According to HSE06 + one-dimensional multiphonon theory, a nearest-neighbor V_Si–Mg_Si pair in 4H-SiC (on the quasi-cubic site of Si and the quasi-cubic site of Si, net spin 0 μB at charge 0 and 1 μB at charge -1, in a metastable form at charge -1) (remark: the same atoms are lower as another defect; the spin is unsure; may be a broken-symmetry spin state; other routes probably dominate; such values missed their lab check badly, and real capture can be far faster) has a direct non-radiative multiphonon capture cross-section for electrons at 300 K, defect initially in charge state 0 of 4.4e-22 cm², a direct non-radiative multiphonon capture cross-section for electrons at 150 K, defect initially in charge state 0 of 4.7e-22 cm², a direct non-radiative multiphonon capture cross-section for electrons at 450 K, defect initially in charge state 0 of 6.3e-22 cm², an electron capture coefficient Cn at 300 K by direct multiphonon capture, initial charge state 0 of 8.7e-15 cm³/s and a local Arrhenius activation energy of the electron-capture cross-section σn at about 300 K, trap charge 0 before capture of 0.01 eV.
According to HSE06 + one-dimensional multiphonon theory, a nearest-neighbor H_i–Mg_Hf pair in HfZrO4 (Pc, monoclinic) (net spin 1 μB at charge 0 and 0 μB at charge -1, in a metastable form at charge 0) (remark: one charge is never the lowest (negative U); the host also self-traps holes; from an extrapolated curve; near or past the s-wave limit, so it only shows fast capture; such values missed their lab check badly, and real capture can be far faster) has a hole capture cross-section σp at 300 K via direct multiphonon emission, defect charge q = -1 before capture of 2.8e-14 cm², a hole capture cross-section σp at 150 K via direct multiphonon emission, defect charge q = -1 before capture of 1.7e-14 cm², a hole capture cross-section σp at 450 K via direct multiphonon emission, defect charge q = -1 before capture of 3.4e-14 cm², a nonradiative hole capture coefficient at 300 K, direct multiphonon emission, for a centre initially in charge state -1 of 2e-07 cm³/s and an Ea of the hole-capture cross-section σp(T) around 300 K (initial charge state q = -1) of 0.02 eV.
According to HISS + one-dimensional multiphonon theory with HSE06 coupling, a nearest-neighbor C_i–Al_Si pair in Si (net spin 1 μB at charge 0 and 0 μB at charge -1, in a metastable form at charge 0) (remark: from an extrapolated curve; other routes probably dominate; such values missed their lab check badly, and real capture can be far faster) has a hole capture cross-section σp at 300 K via direct multiphonon emission, defect charge q = -1 before capture of 2.2e-23 cm².
At the DD-r2SCAN + one-dimensional multiphonon theory with HSE06 coupling level, Ir on Zr's site in monoclinic ZrO2 (P21/c) (net spin 3 μB at charge +2 and 2 μB at charge +1) (remark: the spin is unsure; the carrier changes its orbital on the way; the host also self-traps holes; such values missed their lab check badly, and real capture can be far faster) shows a hole capture cross-section σp at 300 K via direct multiphonon emission, defect charge q = +1 before capture of 4.9e-20 cm².
At the HISS + one-dimensional multiphonon theory with HSE06 coupling level, La_Al in corundum (Al2O3) (net spin 1 μB at charge +1 and 0 μB at charge 0) (remark: the carrier changes its orbital on the way; from an extrapolated curve; near or past the s-wave limit, so it only shows fast capture; such values missed their lab check badly, and real capture can be far faster) shows a hole capture cross-section σp at 300 K via direct multiphonon emission, defect charge q = 0 before capture of 4.2e-14 cm².
At the r2SCAN + one-dimensional multiphonon theory with HSE06 coupling level, Ni_Ti in rutile TiO2 (P42/mnm, tetragonal) (net spin 0 μB at charge 0 and 1 μB at charge -1) (remark: the same atoms are lower as another defect; the spin is unsure; a lower electronic state was found; depends on the cell's size; from an extrapolated curve; such values missed their lab check badly, and real capture can be far faster) shows a direct non-radiative multiphonon capture cross-section for electrons at 300 K, defect initially in charge state 0 of 2.4e-19 cm².